rhombohedral LiY2CuTe4 (R3m) by r²SCAN → atomic volume 29 Å³/atom
rhombohedral S (R-3) by rev-vdW-DF2 → magnetic moment per atom 0.0 μB/atom
Sr8Ca2O9 (R-3m) by r²SCAN → formation enthalpy -2.8 eV per atom
monoclinic Mn2OF2 (Cc) by a learned potential, which relaxed it where DFT didn't → relaxed volume (MLIP only) 12.51 Å³/atom, formation energy after relaxation with a machine-learned potential only -2.543 eV per atom, energy above the convex hull after relaxation with a machine-learned potential alone 65 meV per atom
tetragonal TlCuZnS2 (I-4m2) by r²SCAN → atomic volume 20 Å³/atom
RbK2Au3As2 (R-3m) by r²SCAN+rVV10 → formation enthalpy -0.6 eV per atom
orthorhombic FeOCl (Pmmn) by HSE06 → calculated E_g (direct) 3.27 eV
rhombohedral Ra3Tm4O9 (R-3) by HSE06 (remark: 4f levels left out) → calculated E_g (direct) 4.72 eV
tetragonal Na3MnNH2 (P4/nmm) by r²SCAN+rVV10 → maximum local moment m_max 3.26 Bohr magnetons, magnetization 0.00 T, E(lowest non-FM order) − E(FM) -574 meV per magnetic atom
tetragonal ZnFe2S4 (I-4) by r²SCAN → density 3.51 g/cm3, atomisation energy per atom 3.85 eV per atom
Suzuki-type Li6CoCl8 by r²SCAN → maximum local moment m_max 2.61 Bohr magnetons, magnetization 0.00 T, E(lowest non-FM order) − E(FM) -2 meV per magnetic atom
monoclinic Cs2HgGeO4 (C2) by r²SCANh → atomic volume 20 Å³/atom